At the r2SCAN+rVV10 level, a C atom (bonded to 2 C and N) of intact adsorbed aniline on SiO₂ (amorphous, dried, strained and exposed Si, free OH: 1.4/nm²) (surface coverage 0.69 nm⁻²) (remark: one small patch, and a learned potential made the glass; the surface is metastable, as it has a lower form) shows a d_C-C of 1.39 Å, a bond length d(C-N) of 1.47 Å and a vertical distance above the highest heavy atom of the adsorbate-free surface of 0.3 Å.